DFT results

Task: estimate the r²SCAN (VASP, relaxed) result for the B-doped a-Ti$_{0.50}$Si$_{0.50}$/Si contact (sample 10, dopant on Si site 1 in plane 5, with 4 Si neighbors).
Answer: segregation energy relative to the bulk -0.344 eV, ΔSBH for electrons 1.11 eV and ΔV (doped − undoped) -11.6 Å^3